First-principles data

| compound | system | theory | remark | mean H-F ICOHP (added H bonded to 1 F) [eV] | mean H-F bond order ICOBI (added H bonded to 1 F) |
|---|---|---|---|---|---|
| fluorinated α-Al2O3(0001) with 15.3×10¹⁴ bridging F/cm², after adsorbing 0.7×10¹⁴ HF/cm² | 1.37 nm² surface cell | r²SCAN+rVV10 | from a provisional projection | -9.79 | 0.72 |